DFT results

Formula  Symmetry  Case  Functional  Remark  Ionization energy [eV]
BeZn₄S₃Te₂  R3m  (11-20) surface plane, 5.9 Å slab  DFT (PBEsol)  -  5.51
ferrous fluoride  C2/m  (110) surface plane, 6.5 Å slab  r2SCAN meta-GGA  not the ground state  4.24
ordered In₀.₈Al₀.₂As  I-4  (100) surface plane, 19.0 Å slab  DFT (PBEsol)  -  4.77
chalcopyrite copper gallium selenide  I-42d  (110) surface plane, 5.9 Å slab  LDA+U  -  5.86
CdHg₄ZnS₆  Cm  (010) surface plane, 18.4 Å slab  SCAN+rVV10  -  5.98
BeHgS₂  Pmn2₁  (100) surface plane, 7.4 Å slab  DFT-LDA  -  6.30
PbSnPo₂  R-3m  (11-20) surface plane, 9.2 Å slab  HISS  -  4.76
half-Heusler TiRhSb  -  (110) surface plane, 4.3 Å slab  DFT (PBEsol)  -  4.32
TiSn₃S₂Se₆  Cm  ultrathin sheet, 1L  HSE06+D3  -  6.47
VTeSe₄  -  ultrathin sheet  r2SCAN meta-GGA  -  5.17
zircon-type lutetium vanadate  -  (100) surface plane, 10.5 Å slab  MS-PBEl  -  7.37
Ba₂Se₃  P-1  (010) surface plane, 9.8 Å slab  r²SCAN+SOC  -  3.90
BeZn₂SeTe₂  P3m1  (11-20) surface plane, 4.1 Å slab  DFT-LDA  -  5.87
SrSn2Te3  Immm  (100) surface, 9.1 Å film  r²SCAN+SOC  -  4.21
Cs₂PbF₆  P-3m1  (11-20) surface plane, 6.4 Å slab  HSEsol  -  9.18
KTlO  C2/m  (010) surface, 5.4 Å film  HSEsol  -  3.65